{"formula": "tetragonal BeK₂Se₄Sn", "sg": "I4̄2m, tetragonal", "xc": "r2SCAN+rVV10", "ρ [g/cm3]": 4.23, "energy relative to competing phases [meV per atom]": 26, "E_coh per atom [eV per atom]": 3.50}
{"formula": "NaPt3In5Ga", "sg": "P-3m1", "xc": "r2SCAN+rVV10", "atomic volume [Å3/atom]": 22.6}
{"formula": "orthorhombic Ba₉K₂O₄Sn₃", "sg": "Cmmm, orthorhombic", "case": "(041) surface plane", "xc": "r2SCAN+rVV10", "surface energy [J m-2]": 0.63}
{"formula": "KRh8Ga6Bi2", "sg": "P4/mmm", "xc": "DFT (r2SCAN)", "calculated Eg [eV]": 0.00}
{"formula": "tetragonal B₂Fe₂Ga", "sg": "I4₁/amd, tetragonal", "xc": "DFT (r2SCAN)", "ρ [g/cm3]": 7.38, "energy relative to competing phases [meV per atom]": 77, "E_coh per atom [eV per atom]": 5.05, "total density of states (TDOS) at EF [per eV per atom]": 0.21}
{"formula": "hexagonal Gd₄NiO₁₃Si₃", "sg": "P6₃, hexagonal", "xc": "DFT (r2SCAN)", "atomic volume [Å3/atom]": 12.0}
{"formula": "tetragonal Pt₄Sb₄Ti₃", "sg": "I4̄2m, tetragonal", "case": "(101) surface plane", "xc": "r2SCAN+rVV10", "semilocal EA [eV]": 3.94, "semi-local DFT ionization potential (IP) [eV]": 4.85}
{"formula": "trigonal Mg₃Si₂Te₆", "sg": "P3̄1c, trigonal", "case": "(0001) surface plane", "xc": "DFT (r2SCAN)", "remark": "may be polar", "surface energy [J m-2]": 0.56}